- substitutional Cl at the O site in amorphous InGaZnO4 quenched at 3 K/ps, mean over sites: HSE06 (relaxed in HSE06) (remark: a learned potential made the glass; not checked against measurements) reaction energy for filling the oxygen vacancy with ½Cl2 (charge state 0 → +1, Fermi level at the CBM, negative if favorable) -1.59 eV, reaction energy for filling the oxygen vacancy with ½Cl2 (charge state +2 → +1, Fermi level at the CBM, negative if favorable) -1.73 eV